Calculated properties

According to PET-OMAD-S (machine-learned potential), intermetallic RuSn4 (110) [Ccce, orthorhombic] (5.5 Å thick) has a γ_surf of 0.59 J/m^2. At the r²SCAN level, Co substituting for Fe (next to 8 Al) in Fe4GaAl3 [Pmmm] (1 in 16) (remark: doubtful: it includes the strain energy of another functional's geometry) shows a substitution energy E_sub of -0.89 eV. At the r²SCAN+D3(BJ)-ATM level, Mg2InN [R-3m] (remark: doubtful) shows a mean carrier speed at the Fermi energy of 5.805 10⁵ m/s. At the PBEsol level, cerium substituting for strontium (Ce(Sr)) (4-fold site) in strontium hafnate [Cmcm, orthorhombic] (1 out of 8) shows a substitution energy E_sub of 1.42 eV. According to r²SCAN, the (010) surface of BaPt2InSn [P21/m] (4.7 Å film) has a WF of 2.99 eV. At the MS2 level, lanthanum boride (LaB8) [P6/mmm, hexagonal] shows a calculated VBM–CBM gap of 0.00 eV. At the LDA level, RbNaCdTe2 [Cccm] (remark: doubtful: it includes the strain energy of another functional's geometry) shows a heat of formation of -0.77 eV per atom. At the HSE06 level, intermetallic FeZn2 (001) [Cmcm, orthorhombic] (8.4 Å thick) shows a WF of 4.56 eV. At the PBEsol level, a neutral H interstitial in Pt5Al [P-62m] (36-atom cell, Al-rich) shows a formation enthalpy of 0.45 eV. According to PBEsol, neutral antisite platinum on the aluminum sublattice (Pt(Al)) (next to 6 Al and 8 Ni) in intermetallic PtNi5Al6 [Pmmm, orthorhombic] (24-atom simulation cell, with respect to the elemental phases) has a formation enthalpy of 0.50 eV. According to GAM, sodium substituting for platinum (Na(Pt)) in Cu3Au-type TiPt3 (1 out of 24) has a density of electronic states g(E) within roughly 0.4 eV on either side of the Fermi level of 0.986 states/eV per atom. According to TM, neutral antisite cobalt on the ytterbium sublattice (Co(Yb)) in intermetallic YbCo2 [Fd-3m, cubic] (supercell of 24 atoms) (remark: 4f moments left out) has a density of electronic states g(E) within roughly 0.4 eV on either side of the Fermi level of 1.076 states/eV per atom, a spin polarization ratio near the Fermi energy of -67.82 %, a total spin moment ms of the cell of 23.64 μB and a maximum atom-resolved spin moment of 1.832 μB. At the PBEsol level, sulfur substituting for nitrogen (S(N)) in lanthanum indium nitride (La9In3N2) [P-3m1, trigonal] (1 out of 4) shows a density of electronic states g(E) within roughly 0.4 eV on either side of the Fermi level of 0.933 states/eV per atom. According to WC+SOC, intermetallic WCr3 [Fm-3m, cubic] has a density of electronic states g(E) within roughly 0.2 eV on either side of the Fermi level of 0.668 states/eV per atom. At the PBEsol level, yttrium tantalate (110) [I41md, tetragonal] (12.2 Å thick) shows a γ_surf of 0.92 J/m^2. According to EV93, intermetallic Pt2NiCu9 (0001) [P-3m1, trigonal] (18.8 Å thick) has a WF of 4.31 eV.